Simulation summary

formula & space group & system & theory & remark & result \\
\hline
disilicon dinitride oxide (Si$_{2}$N$_{2}$O) & Cmc2$_{1}$ & Si-site Sb (Sb$_{Si}$), charge 0, spin 1/2, about C1 symmetry, nucleus: Si with 1 O at 1.60 Å and 3 N at 1.69 to 1.75 Å, 3.07 Å from the atom with the most spin & DFT-HSE06 & the isotropic part lacks core polarization & ²⁹Si isotropic hyperfine coupling constant 6.99 MHz; axial spin-dipolar term b of the ²⁹Si A-tensor (A∥ = a$_{iso}$ + 2b) -1.36 MHz \\
dried amorphous SiO$_{2}$ surface with strained, exposed Si and a free OH density of 1.4 nm⁻² & - & intact adsorbed HfI4, coverage 0.69 per nm² & r2SCAN on r2SCAN+rVV10 geometries & one small patch, and a learned potential made the glass; the surface is metastable, as it has a lower form; at best metastable, as a reacted form is lower & change in vacuum level on adsorption (after minus before) 0.20 eV \\
S substituting for Al at the metastable form of the coincidence interface of IrAl(110) with O-terminated α-quartz SiO2(0001) & - & one solute atom per 1.27 nm², matched at 10:6 surface cells, rotated by 0°, SiO2 strained by 1.4% and -0.6% & DFT-r2SCAN & this method missed its lab check; an idealized interface, with no sites tried inside the SiO2; the partner has distorted; the clean interface may be only metastable; the host has moments that may be an artifact; the conductor would break within itself first; the fracture surfaces are metastable; the bare oxygen-rich face may have a lower form & change in Griffith work of interfacial separation per solute atom (Rice-Wang, negative if embrittling), solute on the IrAl fracture surface -2.71 eV; solute-induced change in the work of separation per unit area, with the solute left on the IrAl fracture surface -0.34 J m-2 \\
bilayer of PtSSe (S-Pt-Se from the bottom) on H-MoTe2 in AbA AbC stacking & - & sites lettered from the bottom, anions in capitals, strained to a common lattice & optB86b-vdW & not checked against measurements; sensitive to the choice of valence shells & ΔE relative to AbA BcA stacking 124.11 meV per unit cell; d$_{int}$ (distance between the layers' facing atomic planes) 3.851 Å \\
asymmetric 38.8° grain boundary (-8 -11 10)/(16 -5 -2) (Σ95) in fcc Rh & - & - & DFT-PBEsol & not checked against measurements; a lower structure may exist & grain boundary energy 1.82 J m-2 \\
La on Mo's site in a stack of amorphous SiO2 between Mo(110) electrodes with 1.8 more O per nm² & - & 1.6 Å from the electrode's outer plane at interface 1, at a site bonded to 6 Mo + 2 O, 8.9×10¹³ per cm² & DFT-PBEsol & one site in one model; the defect moves or rebonds away from this site; includes a wider rearrangement of the stack; only its sign was checked against measurements & ΔΦ$_{B}$,n (> 0 when the effective work function increases) -0.55 eV \\
amorphous InGaZnO4 & - & In atom (bonded to 6 O; 3.08 Å from the defect) at interstitial H (charge +1; as a hydroxyl; nearest metals Ga at 2.4 Å, Zn at 2.5 Å, Zn at 2.7 Å, Zn at 2.8 Å and Ga at 2.9 Å) & DFT-r2SCAN & such values missed their lab check, which had only other elements; a learned potential made the glass; includes a lasting rearrangement of the glass & quadrupole coupling constant C_Q of ¹¹⁵In -76 MHz; electric-field-gradient (EFG) asymmetry η 0.80 \\
an N dangling bond (backed by three Ga) near the interface of Al2O3 on Al0.25Ga0.75N(0001) & - & 1.0 Å into the Al0.25Ga0.75N from interface 2, the N face, (000-1), of Al0.25Ga0.75N against Al2O3, total charge 0, reaction: N• + H2 → N-H + H & LC-ωPBE & one path at one site in one model; a doubtful saddle; no saddle lies above both ends; not checked against measurements & forward energy barrier 0.00 eV; reverse reaction barrier 0.65 eV \\
bare TiN(100) slab & - & bis(ethylcyclopentadienyl)ruthenium adsorbed on a full inhibitor layer of acetylacetone (enol) (bound by Hacac → C5H7O2* + ½ H2; 3.4 per nm²), 1.78 nm² cell, gas at 10 Pa & transition-state theory on rev-vdW-DF2//r2SCAN+rVV10 & not checked against measurements; its electronic state is in doubt; with estimated vibrations & log10 of the equilibrium fractional coverage by the intact molecule at 250 °C, ignoring reactions -10.1 \\
N on O's site with added H near the interface of amorphous HfO2 on amorphous In3GaZn2O8 & - & 6.4 Å into the amorphous In3GaZn2O8 from interface 1 & DFT-r2SCAN & one site in one model; not checked against measurements & binding energy relative to interstitial H 6.3 Å into amorphous In$_{3}$GaZn$_{2}$O$_{8}$, bound positive, Fermi level at the amorphous In$_{3}$GaZn$_{2}$O$_{8}$ conduction band edge 1.00 eV \\
gaseous SbH2Me & - & name: dihydrido(methyl)antimony & binary-encounter-Bethe (BEB) theory on Hartree-Fock orbitals with an ωB97M-V threshold & not checked against measurements & rate coefficient for ionization by electron impact (Maxwell–Boltzmann distribution, k_BT_e = 2 eV) 3.9e-16 m³/s; rate coefficient for ionization by electron impact (Maxwell–Boltzmann distribution, k_BT_e = 3 eV) 2.7e-15 m³/s; rate coefficient for ionization by electron impact (Maxwell–Boltzmann distribution, k_BT_e = 5 eV) 1.6e-14 m³/s; rate coefficient for ionization by electron impact (Maxwell–Boltzmann distribution, k_BT_e = 10 eV) 7.1e-14 m³/s \\
hydroxylated α-Al2O3(0001), with 5.1 terminal OH and 5.1 bridging OH per nm² & - & etch step *Al + *OH + HF(g) → *Al-F + H2O(g) (HF turning OH into H2O), 1.37 nm² cell & RPBE//r2SCAN+rVV10 & not checked against measurements & initial-state adsorption energy E$_{ads}$ (negative values indicate binding) -0.46 eV; E$_{rxn}$, isolated reactants to isolated products -0.56 eV; reaction energy from the separated reactants to the adsorbed products, before desorption -0.84 eV; desorption energy (E$_{des}$) of the gas-phase product 0.28 eV \\
hafnium zirconate (HfZrO$_{4}$) & Pc & O-site N (N$_{O}$), polar orthorhombic phase, Hf and Zr in alternate (001) planes, charge +1, at a 3-fold site of O, C1 symmetry & HSE06 at r2SCAN's lattice & - & nitrogen–oxygen bond distance in the defect center 1.505 Å \\
one fluorine atom per cell adsorbed on CsCl-type RuAl(110) & - & 101 Å² surface cell & DFT-r2SCAN & - & d(Al–F), mean over bonds between added atoms and substrate 1.77 Å; d(Ru–F), mean over bonds between added atoms and substrate 2.41 Å \\
non-crystalline In-Ga oxide of metal composition In:Ga = 2:1 & - & O atom (neighbours Ga at 1.89 Å (which has 4 O), In at 2.16 Å (5 O), In at 2.31 Å (6 O), In at 2.35 Å (6 O); 2.71 Å from the defect) at an O vacancy (charge +1; the missing O was bonded to 1 In and 2 Ga; nearest metals Ga at 2.0 Å, In at 2.1 Å, Ga at 2.6 Å, Ga at 2.9 Å and In at 3.6 Å) & HSE06 on r2SCAN geometries & a learned potential made the glass; the structure isn't a minimum in HSE06; it may ionize in a larger cell; this form is never the stable one in HSE06 & s-orbital spin population in the atom's PAW sphere 0.006 electrons; p-electron spin moment of the atom within its PAW sphere 0.026 electrons \\
single magnesium adatom on suspended monolayer WSe$_{2}$ (1H polytype) without defects & - & where it lands, in a periodic sheet of 81 atoms & r2SCAN+rVV10 & - & top filled electronic level, measured from the vacuum level on the side where the atom sits -4.50 eV; LUMO energy relative to the vacuum level on the atom's side -3.62 eV \\
non-crystalline Ga-Zn oxide of metal composition Ga:Zn = 1:5 & - & Zn atom (bonded to 4 O; 2.22 Å from the defect) at an O vacancy (charge +2; the missing O was bonded to 1 Ga and 3 Zn; nearest metals Zn at 2.1 Å, Zn at 2.2 Å, Zn at 2.3 Å, Ga at 2.4 Å and Zn at 3.5 Å) & DFT-r2SCAN & such values missed their lab check; a learned potential made the glass; includes a lasting rearrangement of the glass & C_Q(⁶⁷Zn) 34.0 MHz; electric-field-gradient (EFG) asymmetry η 0.32 \\
reaction C2* → 2 C* on Si-terminated hexagonal MoSi2(10-11) & - & - & RPBE//rev-vdW-DF2 & the surface itself rearranges; a lower path, on which other bonds change too, may exist & barrier height from the adsorbed reactant to the transition state 2.08 eV \\
the reaction Mo((CH3)3CN)(N(CH3)2)* → Mo(N(CH3)2)* + (CH3)3CN* on Mo(321) & - & - & harmonic transition-state theory on optB88-vdW//rev-vdW-DF2 & the same calculation in rev-vdW-DF2 missed its lab check on barriers; a ligand is bound by another atom than usual & lg(k$_{fwd}$/s⁻¹) at 200 °C 7.0; lg(k$_{fwd}$/s⁻¹) at 300 °C 8.1; lg(k$_{fwd}$/s⁻¹) at 400 °C 8.8 \\
gaseous SiF(OSiH3) & - & name: fluoro(siloxo)silicon & binary-encounter-Bethe (BEB) theory on Hartree-Fock orbitals with an ωB97M-V threshold & not checked against measurements & total ionisation cross section σ$_{ion}$ for 12 eV electrons 0.252 Å²; total ionisation cross section σ$_{ion}$ for 15 eV electrons 1.01 Å²; total ionisation cross section σ$_{ion}$ for 20 eV electrons 2.73 Å²; total ionisation cross section σ$_{ion}$ for 30 eV electrons 5.62 Å²; total ionisation cross section σ$_{ion}$ for 50 eV electrons 7.99 Å²; total ionisation cross section σ$_{ion}$ for 70 eV electrons 8.59 Å² \\
breakdown of Al(C$_{2}$H$_{5}$)$_{3}$F already adsorbed on Al/Rh-terminated RhAl(110) into Al(C$_{2}$H$_{5}$)$_{2}$F* and C$_{2}$H$_{5}$* & - & - & r2SCAN+rVV10//rev-vdW-DF2 & the same calculation in rev-vdW-DF2 missed its lab check; a bond is so stretched that an adsorbate may be little more than its pieces & barrier height from the adsorbed reactant to the transition state 0.13 eV \\
O-deficient site (V_O) with 2 H added, close to the a-Al$_{2}$O$_{3}$/a-SiO$_{2}$ interface & - & 1.2 Å into the amorphous Al2O3 from interface 1 & HISS & one site in one model; a nearby site is lower; a lower state of another sort isn't counted; the same calculation in HSE06 missed its lab check & (+2/0) charge transition level above the VBM of amorphous Al$_{2}$O$_{3}$ 3.95 eV \\
bilayer α-In$_{2}$Se$_{3}$ with AcBbA BcCaB stacking (tetrahedral sides facing each other) & - & at -4% biaxial strain, sites lettered from the bottom, anions in capitals & rev-vdW-DF2 & not checked against measurements; a layer's own planes slip at some shifts, so it may keep its form only by symmetry & VBM relative to the vacuum level above -6.180 eV; E$_{CBM}$ w.r.t. the vacuum above the top surface -5.763 eV \\
CO adlayer on the Sc/Si-terminated ScSi(010) surface (c < a < b) & - & 1.16 nm² cell & r2SCAN+rVV10//rev-vdW-DF2 & not checked against measurements; the surface itself rearranges & E$_{ads}$ per adsorbate at 10.3 nm⁻² (average, negative = bound) -1.14 eV \\